First-principles data

Formula; System; Method; Remark; Impurity segregation energy at the most favourable site with respect to a substitutional lattice site in bulk CuAl2 (negative = exothermic) [eV]
Mn substituting for Cu at the metastable Σ5 (310)[001] symmetric tilt grain boundary in θ-CuAl2; one solute atom per 0.91 nm²; r2SCAN meta-GGA; not checked against measurements; -0.17